{"formula": "rocksalt-structured MgO/ZnO superlattice with (001) interfaces", "case": "(m, n) = (3, 1) cation layers, stress σ = 0, space group P4/mmm", "xc": "HSE06 on r²SCAN+rVV10 geometries", "remark": "not checked against measurements", "calculated electronic band gap [eV]": 4.59}
{"formula": "antipolar orthorhombic (Pbca) Hf0.5Zr0.5O2 with Sr on 3.12% of cation sites, compensating vacancies on 1.56% and uncompensated vacancies on 1.56% of O sites", "case": "0 GPa, Zr16Hf15SrO62 quasirandom supercell, single configuration", "xc": "HSE06 on r²SCAN+rVV10 geometries", "remark": "not checked against measurements", "calculated electronic band gap (counting any defect levels) [eV]": 2.26}
{"formula": "polar orthorhombic (Pca21) HfO2 with Ag on 6.25% of the cation sites and compensating vacancies on 4.69% of the O sites", "case": "stress-free, one quasi-random Hf30Ag2O61 cell, lowest unconstrained path found for polarization reversal in 32 formula units", "xc": "HSE06 on r²SCAN+rVV10 geometries", "calculated electronic band gap (at the transition state) [eV]": 4.22}
{"formula": "wurtzite ZnO co-doped with Na (25% of cation sites) and In (25% of cation sites)", "case": "cell relaxed to zero stress, single Zn24Na12In12O48 SQS, all units switched together via the layered hexagonal phase", "xc": "HSE06 on r²SCAN+rVV10 geometries", "remark": "the band's highest image may be no saddle", "calculated electronic band gap (at the transition state) [eV]": 1.48}
{"formula": "(Sr, Ta):Hf0.5Zr0.5O2, antipolar orthorhombic Pbca, Sr/(all cations) = 6.25%, Ta/(all cations) = 12.5%", "case": "0 GPa, Hf13Zr13Ta4Sr2O64 quasirandom supercell, single configuration", "xc": "r2SCAN", "remark": "not checked against measurements", "calculated electronic band gap (counting any defect levels) [eV]": 3.56}
{"formula": "polar orthorhombic (Pca21) Hf0.5Zr0.5O2 with Sn on 6.25% of the cation sites", "case": "(001) film at -2% biaxial strain, one quasi-random Hf15Zr15Sn2O64 cell, lowest unconstrained path found for polarization reversal in 32 formula units", "xc": "HSE06 on r²SCAN+rVV10 geometries", "calculated electronic band gap (at the transition state) [eV]": 5.51}
{"formula": "Sn-substituted wurtzite Zn0.67Mg0.33O (cation-site fraction 4.17%) with compensating cation vacancies (cation-site fraction 4.17%)", "case": "cell relaxed to zero stress, single Zn28Mg16Sn2O48 SQS, all units switched together via the layered hexagonal phase", "xc": "HSE06 on r²SCAN+rVV10 geometries", "calculated electronic band gap (at the transition state) [eV]": 3.26}
{"formula": "polar orthorhombic (Pca21) ZrO2 with Y on 6.25% of the cation sites and Mo on 3.12% of the cation sites", "case": "stress-free, one quasi-random Zr29Y2MoO64 cell, uniform polarization reversal with the polar and spacer layers swapping roles", "xc": "HSE06 on r²SCAN+rVV10 geometries", "calculated electronic band gap (at the transition state) [eV]": 3.43}